Compound & Case & Method & Remark & Reaction energy without zero-point or thermal corrections [eV] & Thermodynamic driving force as ΔG of reaction at 200 °C, each gas at 1 bar [eV] & Thermodynamic driving force as ΔG of reaction at 300 °C, each gas at 1 bar [eV] & Thermodynamic driving force as ΔG of reaction at 400 °C, each gas at 1 bar [eV] \\
\hline
the reaction IrCp(CO)2(g) + 1/2 HCHO(g) → Ir(s) + CpH(g) + 5/2 CO(g) & - & RPBE//rev-vdW-DF2 & this method missed its lab check, putting depositions too far uphill & 1.41 & -0.10 & -0.38 & -0.67 \\
reaction Ti(N(CH3)2)2Cl2(g) + 3 SiH2Cl2(g) → TiSi2(s) + 2 CH3NCH2(g) + SiCl2(g) + H2(g) + 6 HCl(g) & - & optB88-vdW//rev-vdW-DF2 & this method missed its lab check, putting depositions too far uphill & 9.35 & 5.13 & 4.35 & 3.57 \\
reaction 2 MoOCl3(g) + 2/3 B2H6(g) → Mo(s) + MoO2Cl2(g) + 4/3 BCl3(g) + 2 H2(g) & - & r2SCAN+rVV10//rev-vdW-DF2 & this method missed its lab check, putting depositions too far uphill & -1.15 & -1.93 & -2.05 & -2.16 \\
the reaction RhCl(CO)2(g) + Al(CH3)3(g) → Rh(s) + Al(CH3)2Cl(g) + 2 CO(g) + CH3(g) & - & RPBE//rev-vdW-DF2 & this method missed its lab check, putting depositions too far uphill & 1.31 & -0.07 & -0.32 & -0.57 \\
the reaction 1/2 [RuCl2(CO)3]2(g) + HCOOH(g) → Ru(s) + CO2(g) + 3 CO(g) + 2 HCl(g) & - & RPBE//rev-vdW-DF2 & this method missed its lab check, putting depositions too far uphill & 2.52 & -0.88 & -1.50 & -2.12 \\
reaction 2 Ru(dmbd)(CO)3(g) + 3 SiH3CH3(g) → Ru2Si3(s) + 15/2 C2H2(g) + 6 CO(g) + 23/2 H2(g) & dmbd: 2,3-dimethylbutadiene & r2SCAN+rVV10//rev-vdW-DF2 & this method missed its lab check, putting depositions too far uphill & 25.50 & 10.09 & 7.40 & 4.69 \\
reaction of gaseous MoF$_6$ with 7/2 SiH$_3$Cl(g) to give solid MoSi$_2$, 3/2 SiF$_4$(g), 7/2 H$_2$(g) and 7/2 HCl(g) & - & optB88-vdW//rev-vdW-DF2 & this method missed its lab check, putting depositions too far uphill & -4.78 & -6.88 & -7.29 & -7.70 \\
reaction Ni(dmap)2(g) + 2 SiH3Cl(g) → NiSi(s) + 2 CH3N(CH3)CH2C(CH3)O(g) + SiCl2(g) + 4 H2(g) & dmap: 1-dimethylamino-2-propoxide & RPBE//rev-vdW-DF2 & this method missed its lab check, putting depositions too far uphill & 0.51 & -2.94 & -3.56 & -4.18 \\
reaction 5 Al(CH3CH(CH2)CH3)3(g) + ScCp2Cl(g) → Al3Sc(s) + AlCp(g) + AlCl(g) + CpH(g) + 15 CH3C(CH2)CH3(g) + 7 H2(g) & - & RPBE//rev-vdW-DF2 & this method missed its lab check, putting depositions too far uphill & 10.04 & -5.55 & -8.34 & -11.13 \\
reaction 11 Al3Ti(s) + Ti(CH3)2Cp2(g) → 12 TiC(s) + 33 Al(s) + 8 H2(g) & - & RPBE//rev-vdW-DF2 & this method missed its lab check, putting depositions too far uphill & 0.05 & -6.24 & -7.14 & -8.06 \\
reaction Ni(iPr-dad)2(g) + 2/3 Si3H8(g) → NiSi2(s) + iPr-dad(g) + CH3CHCH2(g) + CH2CCH2(g) + 2 HCN(g) + 14/3 H2(g) & iPr-dad: 1,4-diisopropyl-1,4-diazabutadiene & rev-vdW-DF2 & this method missed its lab check, putting depositions too far uphill & 4.96 & -1.56 & -2.73 & -3.89 \\
reaction Co(EtCp)2(g) + 2 SiH2Cl2(g) → CoSi2(s) + 2 cyclo[C(CHCH3)CHCHCHCH](g) + H2(g) + 4 HCl(g) & - & r2SCAN+rVV10//rev-vdW-DF2 & this method missed its lab check, putting depositions too far uphill & 4.08 & 1.17 & 0.64 & 0.10 \\
the reaction Pt(MeCp)(CH3)3(g) + 2 SiH3Cl(g) → PtSi(s) + cyclo[C(CH2)CHCHCHCH](g) + SiCl2(g) + 3/2 C2H4(g) + 5 H2(g) & - & rev-vdW-DF2 & this method missed its lab check, putting depositions too far uphill & 1.40 & -2.46 & -3.13 & -3.81 \\
the reaction Ti(CH3)Cl3(g) + 4 Al(CH3)3(g) + 7/2 H2(g) → TiAl(s) + 3 Al(CH3)2Cl(g) + 7 CH4(g) & - & rev-vdW-DF2 & this method missed its lab check, putting depositions too far uphill & -5.50 & -5.22 & -5.29 & -5.34 \\
reaction Cu(s) + Zn(C2H5)2(g) → CuZn(s) + 3/2 C(s) + 5/2 CH4(g) & - & r2SCAN+rVV10//rev-vdW-DF2 & this method missed its lab check, putting depositions too far uphill & -2.71 & -3.50 & -3.64 & -3.78 \\
reaction Ru(CO)4(g) + 3 [AlH(CH3)2]2(g) → RuAl6(s) + 4 CO(g) + 3 H2(g) + 12 CH3(g) & - & optB88-vdW//rev-vdW-DF2 & this method missed its lab check, putting depositions too far uphill & 23.60 & 12.64 & 10.65 & 8.69 \\